Simulation summary

gas-phase reaction MoH2Cp2 + cyclo[NHSiH2NHSiH2] → MoH(cyclo[NSiH2NHSiH2])Cp2 + H2, second reactant: a molecular model of a silazane ring of two Si; surface modeled: silicon nitride / ωB97M-V//ωB97X-D3(BJ) / Eckart tunneling factor at the highest transition state (100 °C) 2.7 / Eckart tunneling factor at the highest transition state (200 °C) 1.8 / Eckart tunneling factor at the highest transition state (300 °C) 1.5 / Eckart tunneling factor at the highest transition state (400 °C) 1.3
the aqueous oxidation of the In-As bond of In(OH)2(H2O)-AsH2 (a cluster model of InAs) by HO2⁻, 3 further explicit waters, etchant at 1 mol/L, a second alternative to the lowest path found, multistep oxidation / ωB97M-V/C-PCM//B3LYP-D4 (remark: this method missed its lab check; probably too high, as this functional overestimates saddles with a long O-O bond; the metal has fewer neighbors than in many solids, so may react far more easily than its film; the metal may hold too few waters; ωB97M-V's barriers on metals are below measured ones) / Gibbs energy barrier at 25 °C (largest rise from the reactants or any minimum reached first) 123.8 kJ/mol
gaseous Co(acac)(CO), name: (acetylacetonato)(carbonyl)cobalt / G0W0@ωB97X-D3(BJ)//ωB97X-D3(BJ) (remark: not checked against measurements) / binding energy of occupied level 19 (counted from the highest, with levels of like energy grouped) 13.8 eV / binding energy of occupied level 20 (counted from the highest, with levels of like energy grouped) 14.3 eV / binding energy of occupied level 21 (counted from the highest, with levels of like energy grouped) 14.5 eV / binding energy of occupied level 22 (counted from the highest, with levels of like energy grouped) 15.0 eV / binding energy of occupied level 23 (counted from the highest, with levels of like energy grouped) 15.5 eV / binding energy of occupied level 24 (counted from the highest, with levels of like energy grouped) 15.5 eV
CH3CH(CH3)OH* → CH3CH(CH2)OH* + H* step on ruthenium(0001) carrying 1.9 preadsorbed 1,3-cyclohexadiene (chd) molecules per nm², 1.59 nm² cell, chd: 1,3-cyclohexadiene / RPBE//rev-vdW-DF2 (remark: any barrier to entering the layer is left out) / energy of the transition state relative to the gas-phase reactant 1.37 eV
amorphous InGaO_x (In/Ga = 3/1), O atom (bonded to 1 In and 2 Ga; to 3 In and 1 Ga without the defect; 1.88 Å from the defect) at an O vacancy (charge +2; the missing O was bonded to 2 In and 2 Ga; nearest metals Ga at 2.0 Å, Ga at 2.1 Å, In at 2.6 Å, In at 2.7 Å and In at 3.6 Å) / r2SCAN (remark: not checked against measurements; a learned potential made the glass; without the cell's charged background, about 0.2 eV higher per unit of positive charge; with the core hole its sign may differ) / initial-state O 1s binding-energy shift (relative to its element's mean in the defect-free film) 0.48 eV / initial-state O 1s binding-energy shift (relative to the same atom without the defect) 0.45 eV
hydroxylated hexagonal La2O3(0001) with a surface OH concentration of 10.0 × 10¹⁴ cm⁻², reaction OH* + N2H4 → NHNH2* + H2O (surface group's replacement), 1.20 nm² supercell / transition-state theory on HSE06-D3(BJ)//r²SCAN+rVV10 (remark: not checked against measurements; the barrier may be largely the molecule's release from another site; the products lie above the transition state; the saddle may be that of another motion) / log10 of the rate constant of crossing the barrier in s⁻¹ (from the adsorbed state, 300 °C) 3.2 / log10 of the rate constant of crossing the barrier in s⁻¹ (from the adsorbed state, 400 °C) 4.5
Si3H8* → SiH3SiHSiH3* + H* step on Si-terminated CoSi2(111) at an acetylacetonate (acac) precoverage of 3.4 nm⁻², 1.49 nm² cell, acac: acetylacetonate / harmonic transition-state theory on optB88-vdW//rev-vdW-DF2 (remark: the same calculation in rev-vdW-DF2 missed its lab check on clean surfaces' barriers; the layer has a lower arrangement that the search missed; the barrier may be too high, as the path starts above the reactants' lowest state; the surface itself rearranges; the layer rearranges into a higher form than its reference, and a lower one may exist; the barrier may be too low, as DFT didn't follow the whole path) / log10 of the forward rate constant in s⁻¹ (200 °C) -2.7 / log10 of the forward rate constant in s⁻¹ (300 °C) -0.3 / log10 of the forward rate constant in s⁻¹ (400 °C) 1.4 / log10 of the reaction probability per collision from the gas (300 °C, if the layer doesn't block it) -12.5
Ti at the coherent interface of Rh(111) with Ru(0001), substituting for Rh 3.3 Å from the interface plane, one solute atom per 0.75 nm², matched at 1:1 surface cells, rotated by 0°, Ru strained by -0.6% and -0.6% / r2SCAN (remark: not checked against measurements; an idealized interface, with no sites tried inside the Ru) / segregation energy from a substitutional site in bulk Rh (negative if bound) 0.15 eV
one Y atom on a free-standing octahedral (1T) HfSe2 monolayer missing one Se atom from the upper face and a nearest Se atom from the lower face, at the minimum-energy position / r²SCAN+rVV10 (remark: the spin state depends on the k-mesh) / Hirshfeld moment of Y 0.39 μB / net spin moment 1 μB
amorphous GaZnO_x (Ga/Zn = 2/1), O atom (bonded to 3 Ga; 2.94 Å from the defect) at interstitial H (charge -1; as a hydroxyl; nearest metals Ga at 2.4 Å, Ga at 2.6 Å, Ga at 2.9 Å, Zn at 3.0 Å and Ga at 3.1 Å) / HSE06 on r²SCAN geometries (remark: such values missed their lab check; a learned potential made the glass; metals trap two of the electrons) / quadrupole coupling C_Q of ¹⁷O 5.84 MHz
amorphous Si2N2O with 1.7 NH2, 3.4 OH and 3.4 NH per nm², etch step (*N)(*O)2Si(NH2) + HF(g) → (*N)(*O)2SiF + NH3(g) (HF replacing NH2), at the Si that starts bonded to O at 1.63, O at 1.64, N at 1.71 and N at 1.72 Å, whose 1.71 Å bond breaks, 1.18 nm² cell / RPBE//r²SCAN+rVV10 (remark: not checked against measurements; its edge-sharing tetrahedra may be unusually reactive; one patch of a glass that a learned potential made; one site of one small amorphous model; the surface is metastable, as it has a lower form) / reaction energy (from the separated reactants to the separated products) -0.94 eV / reaction energy (from the separated reactants to the adsorbed products, before desorption) -1.18 eV / desorption energy of the gaseous product 0.24 eV
wurtzite AlN with In on 4.17% of the cation sites and La on 4.17% of the cation sites, stress-free, one quasi-random Al44In2La2N48 cell, lowest unconstrained path found for polarization reversal in 48 formula units / r²SCAN+rVV10 (remark: not checked against measurements) / switching barrier 80.1 meV per formula unit
pristine Ir(111), ordered monolayer of the phosphonic acid C6H7O3P (R-PO(OH)2 → RPO3H* + ½ H2, R = phenyl), coverage 5.24 molecules nm⁻², 2 per surface cell / rev-vdW-DF2 (remark: not checked against measurements) / work function of the uncoated surface 5.78 eV
first intermediate in the aqueous cleavage of the Al-N bond of Al(OH)2(H2O)-NHAl(OH)2(H2O) (a cluster model of AlN) by HF2⁻ with NH4⁺, 3 further explicit waters, etchant at 1 mol/L, its parts already together, a path on which the metal first binds the new group; at this point: with the bond whole and a new group other than water on the metal / ωB97M-V/SMD//B3LYP-D4 / Al-N Wiberg bond order (bond to the leaving group) 0.40
rock salt MgO, lithium dopant on a magnesium site, charge -1, atom: Mg with 6 O at 2.04 to 2.11 Å, 4.2 Å from the defect / r2SCAN / Bader charge of Mg (ground state) 1.66 e / change in the Bader charge of Mg (from the perfect crystal) -0.01 e
amorphous indium gallium zinc oxide with an atomic ratio of In:Ga:Zn = 4:1:1, In atom (bonded to 6 O; 3.24 Å from the defect) at interstitial H (charge +1; as a hydroxyl; nearest metals Ga at 2.7 Å, In at 2.7 Å, In at 2.8 Å, In at 2.9 Å and In at 3.0 Å) / HSE06 on r²SCAN geometries (remark: such values missed their lab check, which had only other elements; a learned potential made the glass; includes a lasting rearrangement of the glass; the sign means little, as η is near 1) / quadrupole coupling C_Q of ¹¹⁵In -227 MHz
amorphous indium gallium zinc oxide with an atomic ratio of In:Ga:Zn = 2:3:1, 36 Ga atoms, pristine structure from quench run 5 / r2SCAN (remark: not checked against measurements; a learned potential made the glass) / standard deviation over atoms of the initial-state Ga 1s shift 0.23 eV / lowest initial-state Ga 1s binding-energy shift (relative to their mean) -0.62 eV / highest initial-state Ga 1s binding-energy shift (relative to their mean) 0.49 eV
SiH3Cl* → SiH3* + Cl* over RuSi(110) in the CsCl structure type, Ru/Si-terminated, carrying 2.1 TMM/nm², 0.97 nm² cell, tmm: trimethylenemethane / harmonic transition-state theory on optB88-vdW//rev-vdW-DF2 (remark: the same calculation in rev-vdW-DF2 missed its lab check on clean surfaces' barriers; the barrier may be too high, as the path starts above the reactants' lowest state; the path may rise further; only an estimate, as no saddle converged) / log10 of the backward rate constant in s⁻¹ (300 °C, per site at unit coverages) 6.4 / log10 of the reaction probability per collision from the gas (300 °C, if the layer doesn't block it) 0.0
α-quartz SiO2(0001) with 9.7 geminal SiOH/nm², band of the umbrella of CH3 bonded to Si (3 modes per cell) at the reacting site after the step O-H* + SiMe3(NMe2) → O-SiMe3* + HNMe2, 1.4 nm² surface cell / r²SCAN+rVV10 (remark: such values missed their lab check in r2SCAN+rVV10; the product may have lower forms) / harmonic wavenumber (intensity-weighted mean) 1267 cm-1 / harmonic wavenumber with D in place of H 1012 cm-1
OH-terminated m-HfO2(-111) (terminal OH: 2.3 nm⁻², bridging OH: 2.3 nm⁻²), C atom (bonded to 2 H and O, and to O of the surface) of intact adsorbed HCHO, adsorbed at a surface density of 0.76 × 10¹⁴ per cm² / PBEsol ΔSCF on r²SCAN+rVV10 geometries (remark: not checked against measurements; a bond of the surface opens) / core-level C 1s binding-energy shift (relative to C bonded to 2 H and O in gaseous HCHO) -2.25 eV
m-ZrO2, magnesium dopant on a zirconium site next to a tantalum dopant on a zirconium site, charge -2, spin 1/2, about C1 symmetry, nucleus: Ta with 7 O at 2.00 to 2.25 Å, part of the defect and with the most spin / HSE06 (remark: transition-metal guests' couplings missed their lab check; much of the isotropic part may be the PAW potential's error; the PAW potential made test molecules' isotropic parts too large; the orbital term is left out, and may be large; the isotropic part lacks core polarization; in a test radical the isotropic part was over 25% off the all-electron value) / principal ¹⁸¹Ta hyperfine value (smallest in size) -297 MHz / principal ¹⁸¹Ta hyperfine value (middle in size) -421 MHz / principal ¹⁸¹Ta hyperfine value (largest in size) -550 MHz
Cu [Fm-3m], (111) cleavage through a layer of substitutional Sn on Cu sites, 2.01 Sn atoms/nm² (1 per 9 primitive surface cells), charge-neutral supercell, cleaved between atomic layers 2.06 Å apart / RPBE on rescaled r²SCAN geometries (remark: not checked against measurements) / relaxed work of separation (both faces together) 1.861 J/m²
elementary step Mo(C6H6)2* → Mo(C6H6)* + C6H6* on the Si-terminated tetragonal MoSi2(112) slab bearing 3.6 N(CH3)2 species per nm², supercell area of 1.65 nm² / r²SCAN+rVV10//rev-vdW-DF2 (remark: the same calculation in rev-vdW-DF2 missed its lab check on clean surfaces' barriers; the barrier may be too high, as the path starts above the reactants' lowest state; only an estimate, as no saddle converged) / activation barrier from the adsorbed reactant 2.10 eV / energy of the transition state relative to the gas-phase reactant 1.26 eV
HfZrO4 [Pc], aluminum dopant on a hafnium site next to an aluminum dopant on a zirconium site, polar orthorhombic phase, Hf and Zr in alternate (001) planes, charge -1, spin 1/2, about C1 symmetry, nucleus: Al with 6 O at 1.90 to 2.16 Å, part of the defect, 4.28 Å from the atom with the most spin / PBEsol on HSE06 geometries (remark: this charge is never the stable one; the isotropic part lacks core polarization) / isotropic ²⁷Al hyperfine coupling a -0.35 MHz / axial ²⁷Al hyperfine coupling b (A∥ = a + 2b) 0.18 MHz
pristine Re(0001), ordered monolayer of the phosphonic acid C12H27O3P (R-PO(OH)2 → RPO3H* + ½ H2, R = dodecyl), coverage 4.36 molecules nm⁻², 2 per surface cell / BEEF-vdW on rev-vdW-DF2 geometries (remark: this kind of calculation missed its lab check; such changes were mostly too negative) / change in work function on coating -2.45 eV
(111) facet of SrF2, reaction Sr(CO)* + 2 F* → Sr vacancy + SrF2(CO)(g) at a top Sr atom (originally bonded to 7 F), 1.29 nm² supercell / rev-vdW-DF2//r²SCAN+rVV10 (remark: not checked against measurements) / desorption energy of the etch product 6.10 eV
Al/Gd co-doped HfO2 (6.25/6.25 cat.%, antipolar o-phase, Pbca) with 3.12% of its O sites vacant for charge balance, 0 GPa, Hf28Al2Gd2O62 quasirandom supercell, single configuration / r²SCAN+rVV10 (remark: not checked against measurements) / shortest edge of the pseudocubic cell 5.018 Å / middle edge of the pseudocubic cell 5.054 Å / longest edge of the pseudocubic cell 5.202 Å
InGaZnO4, knocked-on oxygen atom, layered Ga/Zn-ordered structure (b < a < c), PKA bonded to 2 Ga and 2 Zn, 182-atom supercell at 0 K, recoil along [0.73 1 0.09], 38° from aiming at a bonded neighbour, passing 0.5 Å from the O atom 3.2 Å ahead, one trajectory after a 15.7 eV recoil / RPBE on r²SCAN geometries (remark: not checked against measurements) / energy stored in the relaxed damage 5.27 eV
bare θ-TaN(0001), ending in Ta, C atom (in C4H12NSi; bonded to 3 H and N; one of 2 alike) of reacted SiMe3(NMe2) (split into C4H12NSi (on Ta), CH2 (on Ta) and H (on Ta)), adsorbed at a surface density of 1.12 × 10¹⁴ per cm² / PBEsol ΔSCF on r²SCAN+rVV10 geometries (remark: its lab check passed, but had no case like this; the surface is metastable, as it has a lower form; other products may be lower) / core-level C 1s binding energy (from the Fermi level, calibrated to one measured line) 285.57 eV
MgZnO2 in space group Pmc2₁ doped to 1.3×10²¹ cm⁻³ with Hf on the Mg sublattice (6.25% of sites), ordered-alloy model without spin-orbit coupling, periodic arrangement of neutral dopant atoms, undoped bulk r2SCAN cell dimensions / r2SCAN (remark: the same calculation in HSE06 missed its lab check) / theoretical change in the band gap (undoped host with as many electrons in jellium) -0.061 eV / rise of the absorption edge (undoped host with as many electrons in jellium) 1.540 eV / optical effective mass (undoped host with as many electrons in jellium) 0.599 m_e / unscreened plasma energy (undoped host with as many electrons in jellium) 2.47 eV
Al3Zr [I4/mmm], randomly distributed N interstitials, D0₂₃-type, 5.8 for every 100 host lattice sites / PBEsol (remark: the interstitials may not be on their most stable site) / typical distance from N to the nearest N 3.02 Å / typical distance from N to the nearest Zr 2.19 Å / typical distance from N to the nearest Al 1.98 Å / typical distance from Zr to the nearest Zr 3.97 Å / typical distance from Zr to the nearest Al 2.81 Å / typical distance from Al to the nearest Al 2.81 Å
amorphous InGaO_x (In/Ga = 1/2), Ga atom (bonded to 5 O; 3.80 Å from the defect) at an O vacancy (charge +2; the missing O was bonded to 3 Ga; nearest metals Ga at 1.9 Å, Ga at 2.2 Å, Ga at 2.6 Å, In at 2.8 Å and Ga at 3.1 Å) / HSE06 on r²SCAN geometries (remark: such values missed their lab check; a learned potential made the glass; includes a lasting rearrangement of the glass) / quadrupole coupling C_Q of ⁷¹Ga -9.2 MHz